Calculated properties

Calculations on CoAuNi₂Si₄ in #6 (biaxial ε_∥ = -2%, (001) plane) with GFN1-xTB (tight binding) (remark: doubtful: it relaxed to a cell whose proportions differ from the given one's by over 8%) yield an energy relative to the unstrained structure of 4.345 meV per atom and an average in-plane stress (tensile positive) of -2.458 GPa.
With PBE, we obtain for K6TaNbSe16 in C2 (+1% biaxial strain in the (001) plane) an energy relative to the unstrained structure of 0.336 meV per atom and an average in-plane stress (tensile positive) of 0.208 GPa.
Calculations on WC-type NbN in P-6m2 (+2.25% shear strain between [0001] and [1-100]) with PET-MAD-S 1.6 (machine-learned potential) yield an energy relative to the unstrained structure of 3.305 meV per atom and a τ of 4.390 GPa.
With rev-vdW-DF2, we obtain for H3TeCCl3 in P21/c (+2% uniaxial strain along [010]) an energy relative to the unstrained structure of 0.086 meV per atom and a uniaxial tensile stress (negative in compression) of 0.172 GPa.
With rigid-ion Morse (force field), we obtain for MgZnO2 in P3m1 (-1.5% uniaxial strain along [1-100]) an energy relative to the unstrained structure of 0.749 meV per atom and a uniaxial tensile stress (negative in compression) of -1.329 GPa.
Calculations on In4SbP3 in P-43m (+2.4% biaxial strain in the (001) plane) with PBE yield an energy relative to the unstrained structure of 7.127 meV per atom and an average in-plane stress (tensile positive) of 1.639 GPa.
With rigid-ion Morse (force field), we obtain for SnSi₃O₈ in #5 ([010] axis strained by +3%, remaining dimensions unchanged) an energy relative to the unstrained structure of 1.081 meV per atom and a uniaxial tensile stress (negative in compression) of 0.763 GPa.
Calculations on 1T-SnSe₂ (-0.75% uniaxial strain parallel to [0001]) with PBE+D3(BJ) yield an energy relative to the unstrained structure of 0.149 meV per atom and a uniaxial tensile stress (negative in compression) of -0.206 GPa.
With LDA, we obtain for MgZn₂O₃ in #8 (under biaxial strain of +1.5% in the (001) plane, other dimensions fixed) (remark: doubtful) an energy relative to the unstrained structure of 4.280 meV per atom.
With PET-OMat-S (machine-learned potential), we obtain for a 2D form of PbO (in-plane uniaxial ε = +3%, ⊥ shortest lattice translation) an energy relative to the unstrained structure of 0.929 meV per atom and a uniaxial stress (tension positive) of 0.187 N/m.
With GFN1-xTB (tight binding), we obtain for In₂PAs in #31 (strained +2.25% in shear between [010] and [001]) an energy relative to the unstrained structure of 0.687 meV per atom and a τ of 0.352 GPa.
Calculations on AuCuSn₂ in #146 (under biaxial strain of +2% in the (0001) plane, other dimensions fixed) with PET-OMAD-S (machine-learned potential) yield an energy relative to the unstrained structure of 8.900 meV per atom and an average in-plane stress (tensile positive) of 3.336 GPa.
Calculations on In3GaN4 in Pm (+1.5% shear strain between [001] and [010]) with r2SCAN+D4 yield an energy relative to the unstrained structure of 0.648 meV per atom and a τ of 0.956 GPa.
Calculations on LaYO3 in P3m1 (+0.75% biaxial strain in the (10-10) plane) with WC yield an energy relative to the unstrained structure of 0.610 meV per atom and an average in-plane stress (tensile positive) of 0.819 GPa.
Calculations on Lu₂CdSe₄ in #227 (biaxial ε_∥ = +0.5%, (110) plane) with PET-OMat-S (machine-learned potential) yield an energy relative to the unstrained structure of 0.384 meV per atom and an average in-plane stress (tensile positive) of 0.436 GPa.
With PBE+D3(BJ), we obtain for Ga₂TeSe in #187 (-2% uniaxial strain parallel to [112̄0]) an energy relative to the unstrained structure of 2.809 meV per atom and a uniaxial tensile stress (negative in compression) of -1.577 GPa.
Calculations on antiperovskite Ca₃SnO in #221 (strained +2.25% in shear between [001] and [110]) with r2SCAN yield an energy relative to the unstrained structure of 1.972 meV per atom and a τ of 1.248 GPa.
Calculations on Sn₄S₇Te in #160 (biaxial ε_∥ = +1%, (0001) plane) with PBEsol yield an energy relative to the unstrained structure of 0.958 meV per atom and an average in-plane stress (tensile positive) of 0.782 GPa.
With PBEsol, we obtain for NbP in #109 (biaxial ε_∥ = +2.25%, (001) plane) an energy relative to the unstrained structure of 18.04 meV per atom and an average in-plane stress (tensile positive) of 8.472 GPa.
Calculations on AgAsO₂ in #5 ([001] axis strained by +1.5%, remaining dimensions unchanged) with PBEsol yield an energy relative to the unstrained structure of 0.582 meV per atom and a uniaxial tensile stress (negative in compression) of 1.046 GPa.
With PET-OMAD-S (machine-learned potential), we obtain for L12 PdCu3 in Pm-3m (+1% biaxial strain in the (111) plane) an energy relative to the unstrained structure of 2.246 meV per atom and an average in-plane stress (tensile positive) of 2.877 GPa.
With PBE, we obtain for CdZnSeTe in #25 (biaxial ε_∥ = -1.6%, (100) plane) an energy relative to the unstrained structure of 4.137 meV per atom and an average in-plane stress (tensile positive) of -1.300 GPa.
Calculations on Cd₂SeTe in #31 (strained +6.75% in shear between [001] and [100]) with Stillinger-Weber (force field) yield an energy relative to the unstrained structure of 9.629 meV per atom and a τ of 1.463 GPa.
With PET-OMat-S+D3(BJ) (machine-learned potential), we obtain for In₂Ga₂AsSb₃ in #8 (biaxial ε_∥ = +0.5%, (001) plane) an energy relative to the unstrained structure of 0.409 meV per atom and an average in-plane stress (tensile positive) of 0.413 GPa.
With PBE, we obtain for CdSn₂O₅ in #63 (under biaxial strain of -4.5% in the (001) plane, other dimensions fixed) an energy relative to the unstrained structure of 69.63 meV per atom and an average in-plane stress (tensile positive) of -17.90 GPa.
With SevenNet-0 (machine-learned potential), we obtain for MgBeO₂ in #156 (+1% uniaxial strain parallel to [11̄00]) an energy relative to the unstrained structure of 0.353 meV per atom and a uniaxial tensile stress (negative in compression) of 1.138 GPa.
With SevenNet-l3i5 (machine-learned potential), we obtain for TaNbCN in Pm (-1% biaxial strain in the (001) plane) an energy relative to the unstrained structure of 4.467 meV per atom and an average in-plane stress (tensile positive) of -6.350 GPa.
Calculations on paraelectric CsH₂PO₄ (-3% uniaxial strain parallel to [001]) with AM05 yield an energy relative to the unstrained structure of 1.223 meV per atom and a uniaxial tensile stress (negative in compression) of -0.951 GPa.
Calculations on GaAlP2 in R3m (-4.5% biaxial strain in the (0001) plane) with LDA yield an energy relative to the unstrained structure of 52.64 meV per atom and an average in-plane stress (tensile positive) of -9.803 GPa.
With MACE-MPA-0 (machine-learned potential), we obtain for Fe₂Co₄InSi in #166 (biaxial ε_∥ = +3%, (0001) plane) an energy relative to the unstrained structure of 24.18 meV per atom and an average in-plane stress (tensile positive) of 10.20 GPa.
With SevenNet-l3i5 (machine-learned potential), we obtain for Sc₂InAlN₄ in #10 (strained +5.4% in shear between [100] and [010]) an energy relative to the unstrained structure of 9.632 meV per atom and a τ of 5.107 GPa.
Calculations on Na₂LiF₃ in #164 (under biaxial strain of +2% in the (0001) plane, other dimensions fixed) with PBE yield an energy relative to the unstrained structure of 2.435 meV per atom and an average in-plane stress (tensile positive) of 2.225 GPa.